Calculated properties

Compound & Symmetry & Theory & 450 nm reflectance [%] & 550 nm reflectance [%] & 633 nm reflectance [%] & 650 nm reflectance [%] \\
\hline
Co$_{2}$MoSi & P4/mmm & r²SCAN & 59 & 57 & 52 & 51 \\